Computed values

[DFT (r2SCAN)] CuSeY2 (Cmcm): volume per atom = 23.0 A^3/atom
[DFT (r2SCAN)] K2PbCuF8 (P-1): volume per atom = 17.1 A^3/atom
[DFT (r2SCAN)] Cu2Hf (P6/mmm): volume per atom = 14.8 A^3/atom
[r²SCAN+rVV10] BaAg2Sb2 (P4/nmm): volume per atom = 26.8 A^3/atom
[DFT (r2SCAN)] CrTaTi (Amm2): volume per atom = 15.6 A^3/atom
[DFT (r2SCAN)] Ag13Au3 (Amm2): volume per atom = 17.3 A^3/atom
[r²SCAN+rVV10] AgLaS3Sr (Pnma): volume per atom = 24.6 A^3/atom
[r²SCAN+rVV10] rhodium bromide (P-31c): volume per atom = 25.7 A^3/atom
[DFT (r2SCAN)] ScPtGaAl (Cmc21): volume per atom = 17.0 A^3/atom
[DFT (r2SCAN)] TiPd6Pt (P4/mmm): volume per atom = 14.9 A^3/atom
[DFT (r2SCAN)] InIrS (Pmn21): volume per atom = 18.5 A^3/atom
[r²SCAN+rVV10] MnTe3Zn2 (Cc): volume per atom = 29.0 A^3/atom
[r²SCAN+rVV10] Cs3LaNp2Se6 (C2/m): volume per atom = 34.6 A^3/atom
[DFT (r2SCAN)] ordered Ba0.5Sr0.5Ga (Amm2): volume per atom = 33.7 A^3/atom
[DFT (r2SCAN)] CoGeTi (P-62m): volume per atom = 13.5 A^3/atom
[r²SCAN+U+rVV10] CuMn2Cl6 (C2/m): volume per atom = 22.2 A^3/atom
[DFT (r2SCAN)] VMnFeRu (F-43m): volume per atom = 12.9 A^3/atom
[DFT (r2SCAN)] As6Co7Mg4 (Im-3m): volume per atom = 13.6 A^3/atom
[DFT (r2SCAN)] Al15Cu4GaLa5 (I4mm): volume per atom = 19.8 A^3/atom
[r²SCAN+U] Ac3CeO8Rb4 (R-3m): volume per atom = 20.8 A^3/atom
[DFT (r2SCAN)] Ga5Pt3Sr2 (Ibam): volume per atom = 19.6 A^3/atom
[DFT (r2SCAN)] Fe3Pt5 (Cmmm): volume per atom = 14.3 A^3/atom
[r²SCAN+rVV10] Na2PuSnCl8 (P2/m): volume per atom = 27.4 A^3/atom
[DFT (r2SCAN)] LaTiPt2Al (I-4m2): volume per atom = 20.1 A^3/atom